Simulation summary

1. Cs2InCl5 [I4mm]: DD-r2SCANH theoretical widest gap near the Fermi level 6.989 eV, theoretical gap between filled and empty levels 6.989 eV
2. YCdAl [Cmcm]: PBEsol density of states within about 0.4 eV of the Fermi level 0.616 states/eV per atom
3. A15 Mo3Ge [Pm-3n], Ge-site Mg (MgGe), 1-in-8 replacement: r²SCAN substitution energy 1.22 eV
4. Cr3Si-type Mo3Si: WC density of states within about 0.4 eV of the Fermi level 0.491 states/eV per atom
5. AuCu2Zn [P4/mmm], neutral Au-on-Cu antisite (AuCu), 32 atoms per supercell: HSE06 density of states within about 0.4 eV of the Fermi level 0.242 states/eV per atom
6. In4Al4PAs7 [R3m], neutral missing As atom (VAs) (site 5 of 7), supercell size: 48 atoms, reference: pure elements: r²SCAN (remark: doubtful) formation energy 2.83 eV
7. SrPdAuSi2 [I-4m2], (100) face, 4.3 Å thick: GAM (remark: doubtful) density of states within about 0.2 eV of the Fermi level 0.487 states/eV per atom
8. Nb2WMoC4 [P3m1]: HSE06 (remark: doubtful: it includes the strain energy of another functional's geometry) formation energy -0.19 eV/atom
9. P2WO8 [P-3m1]: r2SCAN+rVV10 (remark: doubtful) hole mass (harmonic mean over directions) 5.981 m_e
10. La2Ir4GeAs3 [P-4m2]: r2SCAN+SOC density of states within about 0.4 eV of the Fermi level 0.502 states/eV per atom
11. wurtzite MgTe, Mg-site Fe (FeMg), 1-in-24 replacement: PBEsol substitution energy 2.83 eV
12. PdNi3GeSi [P3m1], (11-20) surface, 7.9 Å film: HSE06 density of states within about 0.2 eV of the Fermi level 0.408 states/eV per atom
13. Mg6Rh2Pd [P-3m1], (10-10) face, 7.8 Å thick: PET-OMAD-S (machine-learned potential) surface energy 1.33 J/m2
14. HfTi4N4 [I4/m], Ti-site Pb (PbTi), 1-in-16 replacement: r²SCAN substitution energy 7.80 eV
15. Mg3SiGe [Pmc2_1]: LAK (remark: doubtful: it includes the strain energy of another functional's geometry) energy of mixing from Mg3Si2 and Mg3Ge2 in the P4/mbm structure 5.840 meV/atom
16. ScInS3 [P2_1/m], two-dimensional structure, 1-layer: HSEsol electron affinity 4.22 eV